Calculated properties

[HISS] tetragonal Sr2Ag3AlSn4 (space group P-4m2): density of states N(E) averaged over approximately E_F ± 0.4 eV = 0.210 states/eV per atom
[SG4] tetragonal YRh5SnP2 (space group P4/mmm): density of states N(E) averaged over approximately E_F ± 0.4 eV = 0.421 states/eV per atom
[v2-sregTM] orthorhombic Pd5Al3 (space group Pbam), point defect Sn_Pd (next to 6 Al and 7 Pd), 1 out of 20: density of states N(E) averaged over approximately E_F ± 0.4 eV = 0.344 states/eV per atom
[HISS] Sc6InGa (space group P4/mmm), neutral Ga vacancy, 32-atom cell: density of states N(E) averaged over approximately E_F ± 0.4 eV = 1.033 states/eV per atom